Calculated properties

- InSbSi2Te6 in R3, temperature: 600, bands: hse06, carriers: holes, doping: 19: AMSET without the carriers' screening of phonons (r2SCAN's bands fitted to HSE06's, with spin-orbit coupling) Seebeck coefficient with 10¹⁹ holes per cm³ at 600 K by AMSET 495 μV/K, peak power factor with holes at 600 K by AMSET 12.7 μW/(cm K²), peak power factor with holes at 600 K by AMSET along the best axis 14.7 μW/(cm K²), ratio of the best axis's peak power factor with holes at 600 K by AMSET to the worst axis's at that doping 1.7, peak figure of merit with holes at 600 K for an assumed lattice 0.61
- CaPb4Te5 in I4/m, temperature: 600, bands: hse06, carriers: holes, doping: 19: AMSET without the carriers' screening of phonons (r2SCAN's bands fitted to HSE06's, with spin-orbit coupling) Seebeck coefficient with 10¹⁹ holes per cm³ at 600 K by AMSET 392 μV/K, peak power factor with holes at 600 K by AMSET 24.6 μW/(cm K²), peak power factor with holes at 600 K by AMSET along the best axis 25.3 μW/(cm K²), ratio of the best axis's peak power factor with holes at 600 K by AMSET to the worst axis's at that doping 1.1, peak figure of merit with holes at 600 K for an assumed lattice 0.97
- Ba2CeCd2As4 in R-3m, temperature: 600, bands: hse06, carriers: holes, doping: 19: AMSET without the carriers' screening of phonons (r2SCAN's bands fitted to HSE06's, with spin-orbit coupling) Seebeck coefficient with 10¹⁹ holes per cm³ at 600 K by AMSET 297 μV/K, peak power factor with holes at 600 K by AMSET 4.8 μW/(cm K²), peak power factor with holes at 600 K by AMSET along the best axis 6.8 μW/(cm K²), ratio of the best axis's peak power factor with holes at 600 K by AMSET to the worst axis's at that doping 6.6, peak figure of merit with holes at 600 K for an assumed lattice 0.22
- BaTaNbSe4 in Pbcm, temperature: 600, bands: hse06, carriers: holes, doping: 19: AMSET without the carriers' screening of phonons (r2SCAN's bands fitted to HSE06's, with spin-orbit coupling) Seebeck coefficient with 10¹⁹ holes per cm³ at 600 K by AMSET 382 μV/K, peak power factor with holes at 600 K by AMSET 15.6 μW/(cm K²), peak power factor with holes at 600 K by AMSET along the best axis 22.3 μW/(cm K²), ratio of the best axis's peak power factor with holes at 600 K by AMSET to the worst axis's at that doping 2.9, peak figure of merit with holes at 600 K for an assumed lattice 0.71
- CuZnAuSiTe4 in I-4, temperature: 600, bands: hse06, carriers: holes, doping: 19: AMSET without the carriers' screening of phonons (r2SCAN's bands fitted to HSE06's, with spin-orbit coupling) Seebeck coefficient with 10¹⁹ holes per cm³ at 600 K by AMSET 361 μV/K, peak power factor with holes at 600 K by AMSET 25.6 μW/(cm K²), peak power factor with holes at 600 K by AMSET along the best axis 26.1 μW/(cm K²), ratio of the best axis's peak power factor with holes at 600 K by AMSET to the worst axis's at that doping 1.1, peak figure of merit with holes at 600 K for an assumed lattice 0.88
- Cu3AuO2 in R-3m, temperature: 600, bands: hse06, carriers: holes, doping: 19: AMSET without the carriers' screening of phonons (r2SCAN's bands fitted to HSE06's, with spin-orbit coupling) Seebeck coefficient with 10¹⁹ holes per cm³ at 600 K by AMSET 402 μV/K, peak power factor with holes at 600 K by AMSET 10.5 μW/(cm K²), peak power factor with holes at 600 K by AMSET along the best axis 11.6 μW/(cm K²), ratio of the best axis's peak power factor with holes at 600 K by AMSET to the worst axis's at that doping 1.1, peak figure of merit with holes at 600 K for an assumed lattice 0.38
- ScSbTe3 in C2/c, temperature: 600, bands: hse06, carriers: holes, doping: 19: AMSET without the carriers' screening of phonons (r2SCAN's bands fitted to HSE06's, with spin-orbit coupling) Seebeck coefficient with 10¹⁹ holes per cm³ at 600 K by AMSET 438 μV/K, peak power factor with holes at 600 K by AMSET 10.6 μW/(cm K²), peak power factor with holes at 600 K by AMSET along the best axis 14.6 μW/(cm K²), ratio of the best axis's peak power factor with holes at 600 K by AMSET to the worst axis's at that doping 2.3, peak figure of merit with holes at 600 K for an assumed lattice 0.46
- CuTeSeI in P2_1/c, temperature: 600, bands: hse06, carriers: holes, doping: 19: AMSET without the carriers' screening of phonons (r2SCAN's bands fitted to HSE06's, with spin-orbit coupling) Seebeck coefficient with 10¹⁹ holes per cm³ at 600 K by AMSET 551 μV/K, peak power factor with holes at 600 K by AMSET 10.3 μW/(cm K²), peak power factor with holes at 600 K by AMSET along the best axis 12.5 μW/(cm K²), ratio of the best axis's peak power factor with holes at 600 K by AMSET to the worst axis's at that doping 1.7, peak figure of merit with holes at 600 K for an assumed lattice 0.50
- AgAuGaAlTe4 in I-4, temperature: 600, bands: hse06, carriers: holes, doping: 19: AMSET without the carriers' screening of phonons (r2SCAN's bands fitted to HSE06's, with spin-orbit coupling) Seebeck coefficient with 10¹⁹ holes per cm³ at 600 K by AMSET 347 μV/K, peak power factor with holes at 600 K by AMSET 16.2 μW/(cm K²), peak power factor with holes at 600 K by AMSET along the best axis 16.4 μW/(cm K²), ratio of the best axis's peak power factor with holes at 600 K by AMSET to the worst axis's at that doping 1.1, peak figure of merit with holes at 600 K for an assumed lattice 0.57
- CaCd2Sb2 in P-3m1, temperature: 600, bands: hse06, carriers: holes, doping: 19: AMSET without the carriers' screening of phonons (r2SCAN's bands fitted to HSE06's, with spin-orbit coupling) Seebeck coefficient with 10¹⁹ holes per cm³ at 600 K by AMSET 305 μV/K, peak power factor with holes at 600 K by AMSET 18.8 μW/(cm K²), peak power factor with holes at 600 K by AMSET along the best axis 22.0 μW/(cm K²), ratio of the best axis's peak power factor with holes at 600 K by AMSET to the worst axis's at that doping 1.3, peak figure of merit with holes at 600 K for an assumed lattice 0.65
- Li2Cu7NbV2Te12 in Cmm2, temperature: 600, bands: hse06, carriers: holes, doping: 19: AMSET without the carriers' screening of phonons (r2SCAN's bands fitted to HSE06's, with spin-orbit coupling) Seebeck coefficient with 10¹⁹ holes per cm³ at 600 K by AMSET 387 μV/K, peak power factor with holes at 600 K by AMSET 17.5 μW/(cm K²), peak power factor with holes at 600 K by AMSET along the best axis 26.5 μW/(cm K²), ratio of the best axis's peak power factor with holes at 600 K by AMSET to the worst axis's at that doping 144.4, peak figure of merit with holes at 600 K for an assumed lattice 0.75
- RbRh5S8 in C2/m, temperature: 600, bands: hse06, carriers: holes, doping: 19: AMSET without the carriers' screening of phonons (r2SCAN's bands fitted to HSE06's, with spin-orbit coupling) Seebeck coefficient with 10¹⁹ holes per cm³ at 600 K by AMSET 490 μV/K, peak power factor with holes at 600 K by AMSET 13.3 μW/(cm K²), peak power factor with holes at 600 K by AMSET along the best axis 24.2 μW/(cm K²), ratio of the best axis's peak power factor with holes at 600 K by AMSET to the worst axis's at that doping 6.7, peak figure of merit with holes at 600 K for an assumed lattice 0.61
- NaYSnTe3 in C2/m, temperature: 600, bands: hse06, carriers: holes, doping: 19: AMSET without the carriers' screening of phonons (r2SCAN's bands fitted to HSE06's, with spin-orbit coupling) Seebeck coefficient with 10¹⁹ holes per cm³ at 600 K by AMSET 212 μV/K
- HgIn2Te4 in P-42c, temperature: 600, bands: hse06, carriers: holes, doping: 19: AMSET without the carriers' screening of phonons (r2SCAN's bands fitted to HSE06's, with spin-orbit coupling) Seebeck coefficient with 10¹⁹ holes per cm³ at 600 K by AMSET 411 μV/K, peak power factor with holes at 600 K by AMSET 12.0 μW/(cm K²), peak power factor with holes at 600 K by AMSET along the best axis 13.1 μW/(cm K²), ratio of the best axis's peak power factor with holes at 600 K by AMSET to the worst axis's at that doping 1.4, peak figure of merit with holes at 600 K for an assumed lattice 0.53
- BaZn2N2 in I4_1/amd, temperature: 600, bands: hse06, carriers: holes, doping: 19: AMSET without the carriers' screening of phonons (r2SCAN's bands fitted to HSE06's, with spin-orbit coupling) Seebeck coefficient with 10¹⁹ holes per cm³ at 600 K by AMSET 414 μV/K, peak power factor with holes at 600 K by AMSET 7.1 μW/(cm K²), peak power factor with holes at 600 K by AMSET along the best axis 10.6 μW/(cm K²), ratio of the best axis's peak power factor with holes at 600 K by AMSET to the worst axis's at that doping 85.3, peak figure of merit with holes at 600 K for an assumed lattice 0.26
- NaPb2LaSe4 in Imma, temperature: 600, bands: hse06, carriers: holes, doping: 19: AMSET without the carriers' screening of phonons (r2SCAN's bands fitted to HSE06's, with spin-orbit coupling) Seebeck coefficient with 10¹⁹ holes per cm³ at 600 K by AMSET 339 μV/K
- HgIn2Se4 in P-42m, temperature: 600, bands: hse06, carriers: holes, doping: 19: AMSET without the carriers' screening of phonons (r2SCAN's bands fitted to HSE06's, with spin-orbit coupling) Seebeck coefficient with 10¹⁹ holes per cm³ at 600 K by AMSET 470 μV/K, peak power factor with holes at 600 K by AMSET 10.6 μW/(cm K²), peak power factor with holes at 600 K by AMSET along the best axis 12.4 μW/(cm K²), ratio of the best axis's peak power factor with holes at 600 K by AMSET to the worst axis's at that doping 1.8, peak figure of merit with holes at 600 K for an assumed lattice 0.44
- Hg2WO4 in C2/c, temperature: 600, bands: hse06, carriers: holes, doping: 19: AMSET without the carriers' screening of phonons (r2SCAN's bands fitted to HSE06's, with spin-orbit coupling) Seebeck coefficient with 10¹⁹ holes per cm³ at 600 K by AMSET 412 μV/K, peak power factor with holes at 600 K by AMSET 3.1 μW/(cm K²), peak power factor with holes at 600 K by AMSET along the best axis 5.8 μW/(cm K²), ratio of the best axis's peak power factor with holes at 600 K by AMSET to the worst axis's at that doping 3.5, peak figure of merit with holes at 600 K for an assumed lattice 0.17
- Ba3CaCe3ThAs8 in R-3m, temperature: 600, bands: hse06, carriers: holes, doping: 19: AMSET without the carriers' screening of phonons (r2SCAN's bands fitted to HSE06's, with spin-orbit coupling) Seebeck coefficient with 10¹⁹ holes per cm³ at 600 K by AMSET 501 μV/K, peak power factor with holes at 600 K by AMSET 22.3 μW/(cm K²), peak power factor with holes at 600 K by AMSET along the best axis 23.2 μW/(cm K²), ratio of the best axis's peak power factor with holes at 600 K by AMSET to the worst axis's at that doping 1.1, peak figure of merit with holes at 600 K for an assumed lattice 0.76
- Sn5TeS4 in Cmc2_1, temperature: 600, bands: hse06, carriers: holes, doping: 19: AMSET without the carriers' screening of phonons (r2SCAN's bands fitted to HSE06's, with spin-orbit coupling) Seebeck coefficient with 10¹⁹ holes per cm³ at 600 K by AMSET 316 μV/K, peak power factor with holes at 600 K by AMSET 4.8 μW/(cm K²), peak power factor with holes at 600 K by AMSET along the best axis 8.5 μW/(cm K²), ratio of the best axis's peak power factor with holes at 600 K by AMSET to the worst axis's at that doping 4.1, peak figure of merit with holes at 600 K for an assumed lattice 0.24
- rhombohedral Bi2Te3: AMSET without the carriers' screening of phonons (r2SCAN's bands fitted to HSE06's, with spin-orbit coupling) Seebeck coefficient with 10¹⁹ holes per cm³ at 600 K by AMSET 24 μV/K, rate at which polar phonons scatter holes in the pure crystal at 600 K 104.4 per ps, share of polar phonons in the pure crystal's scattering of holes at 600 K 80 %
- Cu4MgNb2Te8 in C2, temperature: 600, bands: hse06, carriers: holes, doping: 19: AMSET without the carriers' screening of phonons (r2SCAN's bands fitted to HSE06's, with spin-orbit coupling) Seebeck coefficient with 10¹⁹ holes per cm³ at 600 K by AMSET 443 μV/K, peak power factor with holes at 600 K by AMSET 12.1 μW/(cm K²), peak power factor with holes at 600 K by AMSET along the best axis 15.7 μW/(cm K²), ratio of the best axis's peak power factor with holes at 600 K by AMSET to the worst axis's at that doping 2.3, peak figure of merit with holes at 600 K for an assumed lattice 0.59
- MgTe2 in Pbca, temperature: 600, bands: hse06, carriers: holes, doping: 19: AMSET without the carriers' screening of phonons (r2SCAN's bands fitted to HSE06's, with spin-orbit coupling) Seebeck coefficient with 10¹⁹ holes per cm³ at 600 K by AMSET 443 μV/K, peak power factor with holes at 600 K by AMSET 14.3 μW/(cm K²), peak power factor with holes at 600 K by AMSET along the best axis 19.7 μW/(cm K²), ratio of the best axis's peak power factor with holes at 600 K by AMSET to the worst axis's at that doping 2.1, peak figure of merit with holes at 600 K for an assumed lattice 0.62
- HgAsP in Pna21, temperature: 600, bands: hse06, carriers: holes, doping: 19: AMSET without the carriers' screening of phonons (r2SCAN's bands fitted to HSE06's, with spin-orbit coupling) Seebeck coefficient with 10¹⁹ holes per cm³ at 600 K by AMSET 405 μV/K
- Y4NiRh3BiTe3 in R3m, temperature: 600, bands: hse06, carriers: holes, doping: 19: AMSET without the carriers' screening of phonons (r2SCAN's bands fitted to HSE06's, with spin-orbit coupling) Seebeck coefficient with 10¹⁹ holes per cm³ at 600 K by AMSET 262 μV/K, peak power factor with holes at 600 K by AMSET 31.3 μW/(cm K²), peak power factor with holes at 600 K by AMSET along the best axis 32.6 μW/(cm K²), ratio of the best axis's peak power factor with holes at 600 K by AMSET to the worst axis's at that doping 1.1, peak figure of merit with holes at 600 K for an assumed lattice 0.89
- chalcopyrite MgSnSb2, temperature: 600, bands: hse06, carriers: holes, doping: 19: AMSET without the carriers' screening of phonons (r2SCAN's bands fitted to HSE06's, with spin-orbit coupling) Seebeck coefficient with 10¹⁹ holes per cm³ at 600 K by AMSET 339 μV/K, peak power factor with holes at 600 K by AMSET 26.9 μW/(cm K²), peak power factor with holes at 600 K by AMSET along the best axis 27.0 μW/(cm K²), ratio of the best axis's peak power factor with holes at 600 K by AMSET to the worst axis's at that doping 1.0, peak figure of merit with holes at 600 K for an assumed lattice 0.92
- Sr2MgBi2 in Cmc2_1, temperature: 600, bands: hse06, carriers: holes, doping: 19: AMSET without the carriers' screening of phonons (r2SCAN's bands fitted to HSE06's, with spin-orbit coupling) Seebeck coefficient with 10¹⁹ holes per cm³ at 600 K by AMSET 317 μV/K, peak power factor with holes at 600 K by AMSET 8.7 μW/(cm K²), peak power factor with holes at 600 K by AMSET along the best axis 10.2 μW/(cm K²), ratio of the best axis's peak power factor with holes at 600 K by AMSET to the worst axis's at that doping 1.3, peak figure of merit with holes at 600 K for an assumed lattice 0.38
- CdZnTe2 in R3m, temperature: 600, bands: hse06, carriers: holes, doping: 19: AMSET without the carriers' screening of phonons (r2SCAN's bands fitted to HSE06's, with spin-orbit coupling) Seebeck coefficient with 10¹⁹ holes per cm³ at 600 K by AMSET 351 μV/K, peak power factor with holes at 600 K by AMSET 11.5 μW/(cm K²), peak power factor with holes at 600 K by AMSET along the best axis 12.8 μW/(cm K²), ratio of the best axis's peak power factor with holes at 600 K by AMSET to the worst axis's at that doping 1.4, peak figure of merit with holes at 600 K for an assumed lattice 0.44
- CsZnSb in P6_3/mmc, temperature: 600, bands: hse06, carriers: holes, doping: 19: AMSET without the carriers' screening of phonons (r2SCAN's bands fitted to HSE06's, with spin-orbit coupling) Seebeck coefficient with 10¹⁹ holes per cm³ at 600 K by AMSET 264 μV/K
- Bi2Ta3Te5 in I-43m, temperature: 600, bands: hse06, carriers: holes, doping: 19: AMSET without the carriers' screening of phonons (r2SCAN's bands fitted to HSE06's, with spin-orbit coupling) Seebeck coefficient with 10¹⁹ holes per cm³ at 600 K by AMSET 460 μV/K, peak power factor with holes at 600 K by AMSET 106.3 μW/(cm K²), peak power factor with holes at 600 K by AMSET along the best axis 106.3 μW/(cm K²), ratio of the best axis's peak power factor with holes at 600 K by AMSET to the worst axis's at that doping 1.0, peak figure of merit with holes at 600 K for an assumed lattice 2.62
- CdGe6Te7 in R3, temperature: 600, carriers: holes, doping: 19: AMSET, without screening, in r2SCAN with spin-orbit coupling Seebeck coefficient with 10¹⁹ holes per cm³ at 600 K by AMSET 406 μV/K
- Ba8Au4AsP3 in Pm-3m, temperature: 600, bands: hse06, carriers: holes, doping: 19: AMSET without the carriers' screening of phonons (r2SCAN's bands fitted to HSE06's, with spin-orbit coupling) Seebeck coefficient with 10¹⁹ holes per cm³ at 600 K by AMSET 439 μV/K, peak power factor with holes at 600 K by AMSET 81.5 μW/(cm K²), peak power factor with holes at 600 K by AMSET along the best axis 81.5 μW/(cm K²), ratio of the best axis's peak power factor with holes at 600 K by AMSET to the worst axis's at that doping 1.0, peak figure of merit with holes at 600 K for an assumed lattice 1.24